Li2BeSiO4 (Pc), +1.5% uniaxial strain along [010] / DFT-PBEsol / energy relative to the unstrained structure 0.948 meV atom⁻¹ / uniaxial stress (tension positive) 2.588 GPa
Ti2Nb2VN5 (I4mm), +1% biaxial strain in the (100) plane / DFT-PBEsol (remark: doubtful) / energy relative to the unstrained structure 2.752 meV atom⁻¹
FePtNi2 (Pmm2), +0.75% uniaxial strain along [100] / EAM (force field) / energy relative to the unstrained structure 0.153 meV atom⁻¹ / uniaxial stress (tension positive) 0.613 GPa
ordered Sn0.125Ge0.875Se (Cm), ε_[100] = +2%, uniaxial / rev-vdW-DF2 / energy relative to the unstrained structure 0.522 meV atom⁻¹ / uniaxial stress (tension positive) 0.378 GPa
TiO2 (P3_221), (0001) plane strained biaxially by +2.4%, remaining dimensions unchanged / GFN1-xTB (tight binding) / energy relative to the unstrained structure 7.222 meV atom⁻¹ / mean biaxial stress (tension positive) 2.739 GPa
4H-ZnS, (0001) biaxial strain, ε = +1% / Stillinger-Weber (force field) / energy relative to the unstrained structure 1.156 meV atom⁻¹ / mean biaxial stress (tension positive) 0.921 GPa
ordered Sn0.25Si0.25Ge0.5 (P-4m2), ε = -3% along [100], all other strain components zero / DFT (LDA) / energy relative to the unstrained structure 9.623 meV atom⁻¹ / uniaxial stress (tension positive) -4.187 GPa
Sc3GaAlN5 (I4mm), -0.75% biaxial strain in the (001) plane / DFT-PBEsol / energy relative to the unstrained structure 1.672 meV atom⁻¹ / mean biaxial stress (tension positive) -3.275 GPa
Ge2Sb2Te5 (Cm), (001) biaxial strain, ε = -3% / MACE-MPA-0 (machine-learned potential) / energy relative to the unstrained structure 13.24 meV atom⁻¹ / mean biaxial stress (tension positive) -2.244 GPa
Li2SbOF5 (P31), -1.6% biaxial strain in the (0001) plane / DFT-PBE / energy relative to the unstrained structure 2.297 meV atom⁻¹ / mean biaxial stress (tension positive) -1.416 GPa
ZrO2 (P42/nmc), +2% uniaxial strain along [001] / rigid-ion Morse (force field) (remark: doubtful) / energy relative to the unstrained structure 8.520 meV atom⁻¹ / uniaxial stress (tension positive) 12.31 GPa
ordered Zr0.25Ti0.75O2 (C222), ε_[001] = -3%, uniaxial / DFT-PBEsol / energy relative to the unstrained structure 5.120 meV atom⁻¹ / uniaxial stress (tension positive) -4.335 GPa
La2Ti2O7 pyrochlore, ε_[110] = +3%, uniaxial / DFT-PBE / energy relative to the unstrained structure 7.453 meV atom⁻¹ / uniaxial stress (tension positive) 6.088 GPa
Au4PbBi (F-43m), (001) plane strained biaxially by +1.6%, remaining dimensions unchanged / DFT-PBE (remark: doubtful) / energy relative to the unstrained structure 6.046 meV atom⁻¹
wurtzite AlN (P6_3mc), (0001) biaxial strain, ε = -0.8% / MEAM (force field) / energy relative to the unstrained structure 1.533 meV atom⁻¹ / mean biaxial stress (tension positive) -2.971 GPa
TiHf2NbSi4 (Pmmm), shear strain of +2.4% between the [010] and [001] directions / PET-OMat-S (machine-learned potential) / energy relative to the unstrained structure 0.519 meV atom⁻¹ / shearing stress (τ) 0.339 GPa